[DFT-r2SCAN] Ba2CdS3 (Pnma, #62), Sr_Ba center (10-fold site), 1 in 16: substitution energy E_sub = 0.27 eV
[r2SCAN+SOC] TaNbRu6 (I4/mmm), Pb substituting for Ta, 1 in 4: density of states N(E) averaged over approximately EF ± 0.4 eV = 1.086 states/eV per atom
[EAM (force field)] ZrTi4Co (P4/mmm, #123) (remark: doubtful: it relaxed to a cell whose proportions differ from the given one's by over 8%): bulk modulus B = 108 GPa
[DFT (LDA)] (1 1 0)-oriented BaPdGa surface (P213, #198), 9.6 Å film: vacuum work function = 1.67 eV